First-principles data

HSE06 hybrid DFT run on N vacancy in the near-interface region of Si3N4 on polar-face Al0.25Ga0.75N, 1.2 Å into the amorphous Si3N4 from interface 1, the metal face, (0001), of Al0.25Ga0.75N against Si3N4, at a site bonded to 1 Ga + 2 Si (remark: one site in one model; the glass itself may hold the carrier; this method missed its lab check) finished: vertical transition level relative to the valence band maximum of Al0.25Ga0.75N, q = +1 → 0 = 3.85 eV, ionic relaxation energy in charge state 0 after a vertical transition from charge state +1 = 0.92 eV, vertical transition level relative to the valence band maximum of Al0.25Ga0.75N, q = 0 → +1 = 2.07 eV, ionic relaxation energy in charge state +1 after a vertical transition from charge state 0 = 0.86 eV, ΔQ (+1/0) = 2.4 amu^½ Å